DFT results

formula; symmetry; system; theory; remark; result
Hf₄ZrSTe₉; No. 8; nanosheet, 2L; vdW-DF3-opt2; -; electronic DOS in a window of about ±0.2 eV centered on the Fermi energy 0.203 states/eV per atom
δ-Al3Ni2; P-3m1; (11-20) surface, 8.0 Å film; r2SCAN+rVV10; doubtful; electronic DOS in a window of about ±0.2 eV centered on the Fermi energy 0.435 states/eV per atom
LaZn₂In(001); No. 51; 23.0 Å thick; HSE06 hybrid DFT; -; electronic DOS in a window of about ±0.2 eV centered on the Fermi energy 0.348 states/eV per atom
PdNiGe₂; No. 11; -; DFT (PBEsol); -; electronic DOS in a window of about ±0.2 eV centered on the Fermi energy 0.332 states/eV per atom
RuIr₈(110); No. 139; 22.9 Å thick; HSE06 hybrid DFT; -; electronic DOS in a window of about ±0.2 eV centered on the Fermi energy 0.702 states/eV per atom
TaRh2Al; -; (110) film, about 10 Å thick; HISS; -; electronic DOS in a window of about ±0.2 eV centered on the Fermi energy 0.470 states/eV per atom
HfZrBi(110); No. 107; 5.3 Å thick; HSE06 hybrid DFT; doubtful; electronic DOS in a window of about ±0.2 eV centered on the Fermi energy 0.853 states/eV per atom
PtVMoSe₆; No. 8; -; r2SCAN+rVV10; -; electronic DOS in a window of about ±0.2 eV centered on the Fermi energy 0.297 states/eV per atom
Zr₆PdIn(100); No. 139; 6.6 Å thick; DFT (PBEsol); -; electronic DOS in a window of about ±0.2 eV centered on the Fermi energy 1.589 states/eV per atom
YSc2Pd4In; R-3m; (10-10) surface, 5.4 Å film; MS-PBEl; -; electronic DOS in a window of about ±0.2 eV centered on the Fermi energy 0.681 states/eV per atom
CaCo₂Si₂N(100); No. 139; 5.5 Å thick; DFT (PBEsol); -; electronic DOS in a window of about ±0.2 eV centered on the Fermi energy 0.726 states/eV per atom
Pu₂Rh₂In(100); No. 127; 3.7 Å thick; DFT (PBEsol); -; "electronic DOS in a window of about ±0.2 eV centered on the Fermi energy 3.755 states/eV per atom; spin polarization P close to the Fermi level 84.49 %; largest on-site spin moment 4.787 μB"
CeCoSb₂(100); No. 129; 8.6 Å thick; DFT (PBEsol); doubtful; electronic DOS in a window of about ±0.2 eV centered on the Fermi energy 1.273 states/eV per atom
UBN; Cmcm; (100) surface, 5.3 Å film; r2SCAN+SOC; -; electronic DOS in a window of about ±0.2 eV centered on the Fermi energy 1.729 states/eV per atom
ScPdP(101̄0); No. 189; 11.3 Å thick; DFT (PBEsol); -; electronic DOS in a window of about ±0.2 eV centered on the Fermi energy 0.644 states/eV per atom
ZrIr₄Sn₆(001); No. 121; 14.4 Å thick; SOGGA; -; electronic DOS in a window of about ±0.2 eV centered on the Fermi energy 0.502 states/eV per atom